DFT results

Task: estimate the PBEsol result for NaScF4 (P-6) (-1% biaxial strain in the (11-20) plane).
Answer: E_strained − E_unstrained 1.039 meV per atom and ⟨σ_∥⟩ (tension positive) -1.560 GPa

Task: estimate the PBEsol result for ordered Sc0.5Ga0.5N (R-3m) (under biaxial strain of -0.5% in the (0001) plane).
Answer: E_strained − E_unstrained 0.832 meV per atom and ⟨σ_∥⟩ (tension positive) -2.636 GPa

Q: What does PBE+D4 give for Ga2NAs (P-4m2) (+0.75% shear strain between [001] and [110])?
A: The E_strained − E_unstrained is 0.029 meV per atom and the shear component of the stress tensor is 0.326 GPa.

Task: estimate the SevenNet-l3i5+D3(BJ) (machine-learned potential) result for HfZrGe2O8 (I-4) (under biaxial strain of +1% in the (001) plane).
Answer: E_strained − E_unstrained 2.737 meV per atom and ⟨σ_∥⟩ (tension positive) 4.134 GPa

Task: estimate the PET-OMat-S (machine-learned potential) result for W (Im-3m) (+2% biaxial strain in the (001) plane, other dimensions held).
Answer: E_strained − E_unstrained 26.15 meV per atom and ⟨σ_∥⟩ (tension positive) 12.38 GPa

Task: estimate the PET-OMat-S (machine-learned potential) result for Ti4CN3 (C2/m) (+1.6% strain along the [100] axis, no transverse cell relaxation).
Answer: E_strained − E_unstrained 3.629 meV per atom and uniaxial stress (tension positive) 7.378 GPa

Q: What does SevenNet-l3i5 (machine-learned potential) give for CeHf3Si4 (Pm) (+1% strain along the [100] axis, no transverse cell relaxation)?
A: The E_strained − E_unstrained is 1.257 meV per atom and the uniaxial stress (tension positive) is 2.157 GPa.

Task: estimate the PBEsol result for InGaAsSb (Pmm2) (under biaxial strain of -1.5% in the (001) plane).
Answer: E_strained − E_unstrained 3.515 meV per atom and ⟨σ_∥⟩ (tension positive) -1.234 GPa